Relaxed structures from a DFT study of interstitial N near the interface of SiO2 on Si3N4

They can include metastable forms and reference structures, such as a clean host or a free molecule. Learned potentials proposed many of the starting structures, and made any amorphous part.

A periodic cell (H11N82O75Si97, charge +1), relaxed in HSE06:
265
Lattice="11.3 0 0 0 11.3 0 0.0291 0.0511 25.4063" pbc="T T T"
O 6.323 10.171 0.137
Si 6.887 8.652 0.234
N 1.81 6.497 0.331
Si 3.23 9.762 0.302
O 10.511 10.61 0.322
O 9.039 5.897 0.353
N 10.736 7.89 0.409
Si 9.643 2.267 0.692
O 5.009 5.949 0.787
N 4.209 8.396 0.798
O 11.092 2.964 0.945
N 1.693 9.29 0.87
Si 1.165 2.044 1.066
Si 6.14 4.823 1.071
N 3.794 11.172 1.089
N 8.307 3.11 1.286
Si 3.496 3.851 1.313
Si 5.526 10.932 1.28
Si 10.033 6.633 1.391
N 6.283 1.057 1.623
O 2.57 2.566 1.679
N 5.105 3.535 1.716
N 9.28 0.892 1.838
N 6.646 7.988 1.82
Si 10.633 11.144 1.879
N 11.225 5.528 1.994
Si 1.543 6.155 1.95
Si 7.789 1.615 2.078
N 0.687 0.903 2.221
N 2.731 4.984 2.322
N 7.126 5.302 2.419
Si 5.048 8.438 2.36
Si 1.317 9.211 2.561
Si 5.534 2.18 2.716
Si 8.046 3.911 2.792
N 10.996 9.788 2.849
N 5.219 10.073 2.796
Si 7.413 6.941 2.934
N 9.168 7.114 2.888
H 10.287 9.067 2.928
Si 3.771 11.037 2.873
N 1.487 7.561 3.064
N 7.089 2.568 3.416
Si 10.996 4.627 3.439
H 3.644 6.9 3.453
N 2.396 10.201 3.498
N 4.319 1.282 3.621
N 0.891 3.436 3.733
N 9.507 3.853 3.722
N 4.421 7.503 3.676
Si 0.719 1.706 3.828
Si 2.394 4.25 3.826
H 9.732 1.849 4.086
N 10.481 1.297 4.471
Si 9.667 6.71 4.519
N 11.175 5.997 4.639
N 6.845 7.375 4.57
N 2.434 5.68 4.709
Si 1.354 6.924 4.699
N 1.971 1.151 4.904
N 3.441 3.532 4.979
Si 3.537 1.869 5.082
N 8.458 5.54 5.118
Si 5.261 7.208 5.138
Si 1.907 10.725 5.08
H 7.44 2.429 5.225
Si 9.049 3.999 5.437
N 0.341 10.414 5.663
Si 10.294 0.309 5.788
N 9.269 7.773 5.832
Si 3.325 4.995 5.93
Si 7.797 6.835 5.908
N 8.102 2.68 5.97
N 4.888 5.663 6.002
N 1.865 7.701 6.193
N 3.096 10.137 6.211
H 5.619 10.68 6.282
N 8.938 10.678 6.306
H 10.867 4.959 6.367
N 5.078 8.27 6.547
N 10.194 4.25 6.638
N 4.219 1.521 6.651
Si 3.366 8.516 6.771
Si 9.294 9.069 6.879
Si 4.357 11.108 6.877
N 10.742 0.817 7.346
N 2.287 5.165 7.337
Si 5.818 5.26 7.404
N 7.018 6.551 7.389
Si 0.369 10.613 7.361
Si 7.514 2.458 7.562
N 6.107 3.53 7.636
Si 1.828 6.788 7.708
Si 6.339 8.127 7.842
N 7.719 9.151 7.773
Si 8.039 10.879 7.804
N 6.843 0.836 7.92
N 10.754 9.278 7.935
Si 4.711 2.538 8.036
N 1.652 0.169 8.129
Si 10.274 3.737 8.224
N 0.612 3.117 8.259
N 3.16 7.685 8.309
Si 0.555 1.46 8.412
N 8.965 2.65 8.556
Si 1.973 4.05 8.578
N 4.29 10.783 8.606
N 3.29 3.074 8.843
N 4.915 5.521 8.817
N 0.566 6.953 8.899
Si 5.695 0.343 9.197
Si 0.217 8.591 9.273
Si 2.685 10.86 9.323
N 8.892 11.163 9.297
Si 4.293 6.987 9.405
N 5.606 8.125 9.447
N 10.23 4.814 9.551
H 5.293 4.97 9.577
Si 9.461 1.446 9.705
N 5.136 1.842 9.652
N 1.679 9.533 9.86
N 11.173 1.262 10.044
H 9.325 4.943 9.977
N 1.696 4.851 10.079
Si 0.229 5.739 10.136
Si 3.617 2.26 10.343
N 6.443 10.641 10.322
N 2.607 0.844 10.573
Si 5.809 9.116 10.824
Si 8.021 11.176 10.755
H 8.76 7.034 10.904
N 10.858 8.679 10.864
N 3.839 6.431 10.994
N 8.493 1.58 11.105
Si 0.997 0.776 11.213
Si 2.88 4.985 11.283
Si 1.117 9.193 11.442
N 3.484 3.375 11.678
Si 9.901 7.512 11.7
N 11.114 6.242 11.769
O 6.946 8.699 11.932
N 4.379 9.086 11.867
O 0.447 3.289 12.116
N 0.854 10.697 12.245
Si 3.696 7.552 12.283
N 1.972 7.992 12.393
N 8.453 10.795 12.394
N 0.655 2.193 12.524
Si 8.568 1.188 12.736
O 2.164 5.391 12.705
Si 1.071 6.582 12.889
Si 7.221 9.867 13.057
N 5.852 10.976 13.057
O 5.221 4.505 13.164
N 9.44 8.074 13.25
Si 4.437 10.092 13.303
Si 4.046 3.373 13.355
O 3.104 10.974 13.52
O 9.869 1.494 13.629
O 7.382 1.816 13.635
H 10.038 8.833 13.559
N 4.542 6.948 13.728
O 4.763 2.017 13.829
O 7.288 6.57 13.84
Si 1.56 10.631 13.799
Si 6.022 1.056 14.043
Si 5.825 5.791 13.964
Si 11.296 1.77 14.221
O 2.811 3.506 14.492
O 0.702 6.797 14.465
Si 8.249 7.777 14.455
O 0.872 0.513 14.626
O 1.245 9.334 14.667
N 7.376 9.274 14.658
N 4.665 9.422 14.888
Si 4.373 7.797 15.218
O 6.075 5.068 15.399
Si 1.376 7.921 15.447
O 6.151 0.372 15.511
N 0.113 2.843 15.476
Si 6.105 10.024 15.645
Si 1.85 3.212 15.801
O 2.896 7.515 15.761
O 9.043 7.573 15.853
O 5.492 7.322 16.306
O 2.388 1.824 16.486
O 1.612 4.513 16.765
Si 6.224 5.934 16.755
O 0.765 8.133 16.917
O 9.021 1.966 16.98
Si 10.611 2.258 16.977
O 10.402 5.68 16.969
Si 9.206 6.742 17.237
O 6.028 9.784 17.244
O 0.1 0.923 17.42
O 7.716 6.093 17.36
O 1.977 10.458 17.53
Si 1.702 0.772 17.573
Si 0.272 4.826 17.689
O 5.382 5.137 17.827
O 10.925 3.394 18.056
Si 1.22 9.133 18.139
O 7.088 0.574 18.236
Si 8.08 1.821 18.325
O 4.597 2.835 18.422
O 7.211 3.182 18.497
Si 5.949 10.782 18.526
O 9.568 7.536 18.61
O 4.55 0.25 18.74
O 11.111 9.632 18.748
Si 5.774 3.891 18.764
O 2.292 1.38 18.947
O 0.631 5.489 19.09
Si 3.869 1.629 19.216
O 2.106 8.307 19.229
Si 9.961 8.82 19.547
O 9.064 1.482 19.556
O 8.583 9.602 19.776
O 6.106 9.944 19.903
O 5.807 4.59 20.213
O 3.916 6.575 20.254
Si 2.602 7.488 20.564
O 3.998 2.125 20.742
O 1.908 3.877 20.703
Si 0.83 5.092 20.652
Si 7.406 9.897 20.859
Si 9.022 1.024 21.115
Si 4.913 5.603 21.111
O 10.588 8.715 21.053
O 1.47 6.488 21.192
O 7.704 0.101 21.435
O 10.733 4.629 21.368
O 10.265 0.061 21.502
Si 3.172 3.27 21.532
O 2.987 8.556 21.727
O 9.042 2.455 21.874
O 4.05 4.55 21.998
O 5.876 6.532 21.983
O 7.276 8.767 22.012
Si 10.846 9.968 22.095
O 1.125 10.27 22.315
Si 10.066 3.577 22.448
O 2.647 2.479 22.809
Si 6.854 7.441 22.879
O 11.278 2.693 23.025
Si 2.218 9.264 22.954
O 8.141 6.541 23.294
O 10.145 9.52 23.478
Si 1.406 2.954 23.691
O 9.286 4.311 23.662
O 1.461 4.633 23.748
O 1.313 8.195 23.78
O 3.694 6.565 23.999
O 3.223 9.901 24.064
Si 8.345 5.383 24.425
N 6.13 7.812 24.386
Si 2.556 5.524 24.569
H 9.552 1.826 24.73
O 1.515 1.901 24.916
O 6.931 4.799 25.01
Si 4.723 7.189 25.124
Si 9.975 9.297 25.067
O 3.368 4.256 25.174
O 8.459 8.908 25.338
Si 1.095 8.019 25.366

A periodic cell (H11N82O75Si97, net moment 1 μB), relaxed in HSE06:
265
Lattice="11.3 0 0 0 11.3 0 0.0291 0.0511 25.4063" pbc="T T T"
O 6.325 10.17 0.138
Si 6.889 8.65 0.234
O 9.044 5.896 0.35
N 1.811 6.495 0.334
Si 3.233 9.757 0.303
O 10.512 10.608 0.321
N 10.737 7.887 0.408
Si 9.642 2.266 0.694
O 5.015 5.946 0.786
N 4.213 8.393 0.799
O 11.093 2.962 0.94
N 1.695 9.288 0.87
Si 1.166 2.042 1.065
Si 6.145 4.82 1.075
N 3.798 11.168 1.087
N 8.31 3.111 1.293
Si 3.498 3.848 1.314
Si 5.528 10.93 1.283
Si 10.034 6.632 1.394
N 6.287 1.056 1.624
O 2.573 2.562 1.673
N 5.108 3.533 1.716
N 9.279 0.889 1.835
N 6.649 7.986 1.819
Si 10.635 11.144 1.88
N 11.225 5.526 1.996
Si 1.543 6.153 1.955
Si 7.791 1.616 2.084
N 0.688 0.902 2.219
N 2.73 4.979 2.32
N 7.13 5.302 2.42
Si 5.052 8.435 2.363
Si 1.32 9.21 2.564
Si 5.535 2.178 2.72
Si 8.049 3.912 2.802
N 10.998 9.785 2.845
N 5.222 10.072 2.796
Si 7.415 6.941 2.94
N 9.171 7.116 2.887
H 10.289 9.067 2.934
Si 3.772 11.036 2.877
N 1.49 7.56 3.064
N 7.09 2.568 3.419
Si 10.997 4.629 3.448
H 3.643 6.904 3.461
N 2.397 10.201 3.499
N 4.322 1.281 3.62
N 0.891 3.435 3.731
N 9.508 3.855 3.731
N 4.426 7.501 3.677
Si 0.72 1.704 3.832
Si 2.396 4.248 3.828
H 9.739 1.87 4.111
N 10.481 1.29 4.468
Si 9.669 6.718 4.525
N 11.178 6.002 4.637
N 6.846 7.381 4.568
N 2.439 5.68 4.704
Si 1.36 6.925 4.705
N 1.976 1.15 4.899
N 3.446 3.532 4.974
Si 3.542 1.869 5.088
N 8.456 5.549 5.114
Si 5.264 7.21 5.146
Si 1.909 10.724 5.088
H 7.441 2.433 5.252
Si 9.049 4.01 5.452
N 0.343 10.416 5.663
Si 10.296 0.313 5.799
N 9.27 7.784 5.831
Si 3.329 4.996 5.933
Si 7.799 6.845 5.911
N 8.109 2.689 5.986
N 4.893 5.662 6
N 1.87 7.701 6.191
N 3.103 10.137 6.208
H 5.617 10.684 6.297
N 8.938 10.684 6.314
H 10.865 4.976 6.383
N 5.083 8.275 6.547
N 10.192 4.268 6.648
N 4.224 1.525 6.65
Si 3.37 8.518 6.777
Si 9.298 9.076 6.89
Si 4.355 11.112 6.892
N 10.747 0.821 7.348
N 2.289 5.162 7.329
Si 5.824 5.263 7.41
N 7.018 6.559 7.386
Si 0.372 10.619 7.368
Si 7.525 2.462 7.586
N 6.113 3.534 7.638
Si 1.831 6.784 7.713
N 7.723 9.157 7.78
Si 8.048 10.888 7.826
N 6.846 0.841 7.927
Si 6.342 8.135 7.853
N 10.757 9.279 7.933
Si 4.713 2.544 8.045
N 1.657 0.173 8.124
N 0.612 3.12 8.244
Si 10.274 3.747 8.236
N 3.167 7.677 8.303
Si 0.557 1.461 8.431
N 8.976 2.651 8.575
Si 1.971 4.05 8.579
N 4.285 10.79 8.614
N 3.29 3.078 8.838
N 4.922 5.527 8.818
N 0.56 6.945 8.884
Si 5.692 0.349 9.205
Si 0.226 8.587 9.274
Si 2.669 10.872 9.344
N 8.891 11.175 9.318
Si 4.295 6.989 9.413
N 10.195 4.866 9.528
N 5.603 8.135 9.451
H 5.283 4.965 9.578
Si 9.489 1.451 9.738
N 5.136 1.851 9.653
N 1.689 9.515 9.848
N 11.191 1.263 10.041
N 1.699 4.865 10.066
Si 0.22 5.734 10.138
H 9.446 4.67 10.176
Si 3.609 2.261 10.348
N 6.443 10.653 10.331
N 2.602 0.853 10.575
Si 5.798 9.13 10.834
Si 8.02 11.202 10.779
H 8.752 7.047 10.905
N 10.86 8.681 10.856
N 3.839 6.432 10.992
N 8.519 1.592 11.133
Si 0.995 0.875 11.3
Si 2.869 4.982 11.281
Si 1.119 9.21 11.438
N 3.501 3.393 11.664
Si 9.9 7.518 11.691
N 11.107 6.244 11.763
O 6.935 8.707 11.938
N 4.363 9.088 11.871
O 0.3 3.289 12.153
N 0.872 10.698 12.236
Si 3.679 7.549 12.282
N 1.961 7.987 12.385
N 8.434 10.815 12.416
N 0.707 2.119 12.552
O 2.178 5.408 12.704
Si 8.57 1.214 12.78
Si 1.064 6.575 12.883
Si 7.202 9.881 13.06
N 5.823 10.971 13.061
O 5.234 4.498 13.165
N 9.441 8.085 13.244
Si 4.034 3.382 13.346
Si 4.405 10.094 13.312
H 10.026 8.858 13.543
O 7.316 1.845 13.59
O 3.082 10.978 13.56
N 4.544 6.947 13.727
O 9.769 1.507 13.787
O 4.719 2.009 13.821
O 7.29 6.575 13.837
Si 1.526 10.638 13.81
Si 5.988 1.063 14.028
Si 5.827 5.789 13.956
Si 11.301 1.766 14.116
Si 8.246 7.789 14.443
O 2.843 3.561 14.505
O 0.699 6.783 14.465
O 0.768 0.456 14.653
O 1.261 9.311 14.659
N 7.364 9.277 14.656
N 4.652 9.416 14.896
Si 4.369 7.79 15.218
N 0.133 2.825 15.423
O 6.084 5.074 15.398
Si 1.379 7.907 15.438
O 6.135 0.378 15.501
Si 6.094 10.03 15.633
Si 1.838 3.21 15.757
O 2.896 7.493 15.768
O 9.036 7.589 15.848
O 5.486 7.323 16.316
O 2.397 1.822 16.449
O 1.608 4.501 16.754
Si 6.23 5.939 16.75
Si 10.619 2.248 16.897
O 0.768 8.129 16.913
O 9.025 1.942 16.953
O 10.404 5.695 16.95
Si 9.209 6.75 17.222
O 6.035 9.79 17.237
O 0.103 0.928 17.407
O 7.72 6.103 17.362
Si 1.704 0.779 17.531
O 1.984 10.462 17.519
Si 0.261 4.808 17.654
O 5.4 5.136 17.83
O 10.891 3.386 17.999
Si 1.228 9.137 18.119
O 7.094 0.58 18.243
Si 8.103 1.817 18.303
O 4.625 2.828 18.419
O 7.238 3.183 18.494
Si 5.956 10.785 18.516
O 9.573 7.539 18.604
O 4.554 0.244 18.742
O 11.124 9.633 18.749
Si 5.799 3.887 18.756
O 2.299 1.388 18.91
O 0.612 5.461 19.069
Si 3.87 1.628 19.195
O 2.115 8.311 19.219
O 9.075 1.475 19.548
Si 9.972 8.819 19.536
O 8.595 9.603 19.776
O 6.114 9.941 19.894
O 5.82 4.583 20.212
O 3.922 6.573 20.245
Si 2.603 7.484 20.546
Si 0.821 5.084 20.628
O 3.984 2.118 20.728
O 1.897 3.868 20.699
Si 7.412 9.895 20.85
Si 9.028 1.019 21.102
Si 4.917 5.596 21.098
O 10.592 8.712 21.05
O 1.467 6.48 21.163
O 7.711 0.096 21.433
O 10.73 4.627 21.364
O 10.271 0.06 21.504
Si 3.166 3.265 21.517
O 2.983 8.541 21.724
O 9.045 2.448 21.87
O 4.047 4.546 21.981
O 5.874 6.525 21.983
O 7.275 8.763 22.005
Si 10.849 9.963 22.09
O 1.129 10.263 22.316
Si 10.066 3.574 22.441
O 2.648 2.482 22.805
Si 6.852 7.439 22.873
O 11.279 2.695 23.024
Si 2.22 9.252 22.952
O 8.139 6.539 23.293
O 10.15 9.516 23.477
Si 1.408 2.955 23.688
O 9.284 4.309 23.656
O 1.462 4.633 23.752
O 1.314 8.186 23.781
O 3.696 6.563 24.001
O 3.226 9.889 24.062
Si 8.347 5.381 24.424
N 6.131 7.811 24.384
Si 2.558 5.523 24.573
H 9.545 1.831 24.73
O 1.517 1.901 24.913
O 6.935 4.796 25.012
Si 4.726 7.186 25.125
Si 9.977 9.295 25.066
O 3.373 4.255 25.174
O 8.46 8.907 25.333
Si 1.096 8.015 25.368

A periodic cell (H11N82O75Si97, net moment 1 μB), relaxed in HSE06:
265
Lattice="11.3 0 0 0 11.3 0 0.0291 0.0511 25.4063" pbc="T T T"
O 6.303 10.16 0.145
Si 6.866 8.64 0.249
Si 3.219 9.741 0.312
O 10.49 10.605 0.337
O 9.037 5.897 0.354
N 1.793 6.49 0.356
N 10.719 7.887 0.448
Si 9.634 2.277 0.714
O 5.01 5.928 0.784
N 4.194 8.38 0.819
N 1.678 9.286 0.882
O 11.081 2.979 0.962
Si 1.15 2.055 1.071
Si 6.146 4.808 1.079
N 3.781 11.16 1.088
N 8.299 3.117 1.309
Si 3.488 3.854 1.33
Si 5.512 10.928 1.291
Si 10.015 6.628 1.418
N 6.276 1.053 1.631
O 2.56 2.567 1.677
N 5.099 3.529 1.72
N 9.27 0.897 1.844
N 6.628 7.981 1.834
Si 10.624 11.151 1.895
N 11.212 5.53 2.018
Si 1.531 6.155 1.979
Si 7.779 1.618 2.094
N 0.676 0.911 2.225
N 2.726 4.986 2.341
N 7.118 5.303 2.431
Si 5.034 8.436 2.382
Si 1.307 9.217 2.581
Si 5.523 2.176 2.727
Si 8.037 3.915 2.82
N 5.203 10.075 2.804
N 9.151 7.122 2.902
N 10.987 9.795 2.864
Si 3.754 11.042 2.886
Si 7.396 6.942 2.96
H 10.276 9.078 2.951
N 1.477 7.567 3.081
N 7.076 2.567 3.426
Si 10.983 4.641 3.471
H 3.627 6.907 3.481
N 2.381 10.21 3.517
N 4.307 1.289 3.627
N 0.881 3.448 3.744
N 4.407 7.507 3.695
Si 0.71 1.719 3.841
N 9.493 3.871 3.753
Si 2.385 4.262 3.851
H 9.736 1.905 4.136
N 10.474 1.313 4.48
Si 9.655 6.737 4.542
N 6.827 7.399 4.584
N 2.417 5.691 4.728
N 11.162 6.019 4.653
Si 1.344 6.941 4.727
N 1.968 1.167 4.902
N 3.435 3.549 4.995
Si 3.531 1.885 5.101
N 8.437 5.576 5.126
Si 1.892 10.745 5.108
H 7.434 2.462 5.234
Si 5.245 7.228 5.166
Si 9.034 4.042 5.473
N 0.332 10.456 5.701
Si 10.295 0.353 5.826
Si 7.786 6.875 5.93
N 9.266 7.803 5.851
N 8.088 2.718 5.981
Si 3.308 5.015 5.961
N 4.869 5.688 6.024
N 1.854 7.724 6.207
N 3.073 10.167 6.238
N 8.94 10.704 6.296
H 10.842 5.027 6.397
H 5.565 10.689 6.399
N 5.063 8.299 6.555
N 4.201 1.55 6.664
N 10.17 4.322 6.673
Si 3.352 8.548 6.794
Si 9.309 9.104 6.907
Si 4.295 11.147 6.956
N 10.733 0.871 7.38
N 2.271 5.199 7.363
Si 5.798 5.295 7.435
N 6.999 6.585 7.403
Si 0.362 10.666 7.409
Si 7.492 2.503 7.576
N 6.087 3.57 7.641
Si 1.821 6.82 7.738
N 7.704 9.184 7.753
Si 8.01 10.917 7.768
N 6.819 0.879 7.918
Si 6.326 8.168 7.855
N 10.774 9.3 7.965
Si 4.697 2.571 8.057
N 1.63 0.23 8.174
N 0.597 3.169 8.273
Si 10.264 3.796 8.259
N 3.158 7.716 8.317
Si 0.537 1.511 8.492
N 8.941 2.72 8.547
Si 1.965 4.081 8.613
N 4.225 10.857 8.676
N 3.285 3.116 8.841
N 4.902 5.566 8.848
N 0.589 6.983 8.952
Si 5.665 0.385 9.211
N 8.905 11.175 9.216
Si 0.26 8.639 9.324
Si 4.289 7.042 9.426
Si 2.614 10.998 9.446
N 5.597 8.176 9.46
N 10.23 4.874 9.589
H 5.257 5.001 9.609
Si 9.426 1.478 9.656
N 5.123 1.885 9.665
N 1.712 9.573 9.889
N 11.123 1.359 10.087
N 1.713 4.852 10.145
H 9.363 4.899 10.103
Si 0.249 5.762 10.192
N 6.434 10.654 10.292
Si 3.601 2.321 10.37
N 2.48 1.012 10.644
Si 8.015 11.165 10.663
Si 5.804 9.164 10.846
N 10.915 8.731 10.915
N 8.359 1.565 10.989
N 3.85 6.538 11.021
H 8.801 7.104 11.024
Si 2.942 5.056 11.31
Si 0.743 1.036 11.534
Si 1.177 9.279 11.487
N 3.768 3.554 11.614
N 11.154 6.273 11.828
Si 9.977 7.578 11.767
O 6.943 8.718 11.947
N 4.399 9.216 11.924
N 8.594 10.719 12.228
Si 3.736 7.662 12.315
N 0.998 10.743 12.315
N 2.014 8.031 12.412
Si 8.937 1.116 12.506
N 10.578 1.466 12.676
O 2.216 5.411 12.743
O 1.746 2.26 12.777
O 5.65 4.751 12.92
Si 1.142 6.622 12.915
Si 7.336 9.92 13.006
N 6.002 11.055 13.062
Si 4.552 3.559 13.175
N 9.607 8.189 13.328
Si 4.528 10.249 13.357
H 10.126 9.044 13.494
O 5.369 2.249 13.585
O 7.959 1.592 13.731
N 4.649 7.051 13.739
O 3.207 11.148 13.673
N 1.229 2.697 13.902
Si 6.017 5.978 13.904
O 7.464 6.76 13.907
Si 1.646 10.715 13.875
Si 6.423 1.125 13.991
Si 11.159 1.652 14.2
O 3.561 3.736 14.525
O 0.83 6.831 14.509
Si 8.407 7.963 14.524
O 1.531 9.354 14.696
N 7.522 9.44 14.658
O 0.682 0.375 14.763
N 4.798 9.517 14.923
Si 4.495 7.884 15.246
O 10.262 2.299 15.329
Si 2.256 3.197 15.311
O 6.181 5.164 15.31
O 6.295 0.514 15.502
Si 1.525 7.953 15.467
Si 6.233 10.168 15.647
O 3.039 7.541 15.84
O 9.109 7.776 15.969
O 2.395 1.799 16.156
O 1.35 4.207 16.249
O 5.619 7.387 16.333
Si 6.323 5.961 16.703
O 10.477 5.772 16.817
Si 10.216 2.008 16.916
O 0.822 8.192 16.895
O 8.732 1.506 17.195
Si 9.287 6.788 17.231
O 0.082 0.996 17.339
O 7.815 6.095 17.323
O 6.138 9.94 17.261
Si 1.685 0.873 17.356
Si 0.171 4.626 17.359
O 1.942 10.557 17.471
O 10.506 3.38 17.673
O 5.474 5.107 17.736
Si 1.21 9.226 18.095
O 4.703 2.78 18.386
Si 7.95 1.763 18.576
O 7.283 3.236 18.608
Si 5.819 10.746 18.634
O 6.807 0.688 18.735
O 2.292 1.591 18.671
Si 5.813 3.906 18.742
O 9.657 7.491 18.659
O 11.086 9.671 18.73
O 4.364 0.14 18.769
O 0.715 5.068 18.802
Si 3.84 1.631 19.13
O 2.111 8.408 19.189
Si 9.969 8.828 19.549
O 9.043 1.47 19.717
O 8.553 9.561 19.775
O 6.028 9.825 19.953
O 5.753 4.632 20.174
O 3.847 6.566 20.212
Si 0.764 4.951 20.426
Si 2.51 7.466 20.468
O 3.913 2.087 20.674
O 1.861 3.799 20.696
O 1.309 6.427 20.863
Si 7.37 9.835 20.866
Si 4.848 5.615 21.084
O 10.595 8.74 21.056
O 10.669 4.523 21.2
Si 8.973 0.98 21.256
Si 3.14 3.236 21.506
O 7.67 11.316 21.505
O 10.242 0.054 21.615
O 2.862 8.435 21.725
O 4.003 4.534 21.95
O 8.975 2.409 22.02
O 5.797 6.531 21.988
O 7.269 8.709 22.019
Si 10.838 9.949 22.143
Si 10.055 3.566 22.413
O 1.117 10.252 22.359
O 2.66 2.474 22.82
Si 6.809 7.407 22.887
O 11.298 2.712 22.966
Si 2.183 9.199 22.969
O 8.095 6.504 23.285
O 10.134 9.468 23.509
O 9.342 4.36 23.635
Si 1.405 2.965 23.68
O 1.454 4.642 23.746
O 1.266 8.151 23.803
O 3.673 6.561 24.016
O 3.215 9.826 24.063
Si 8.351 5.372 24.427
N 6.108 7.8 24.398
Si 2.536 5.523 24.591
H 9.546 1.857 24.742
O 1.48 1.919 24.913
O 6.944 4.774 25.016
Si 4.706 7.177 25.143
Si 9.956 9.283 25.102
O 3.348 4.254 25.188
Si 1.072 8.007 25.397
O 8.438 8.895 25.356
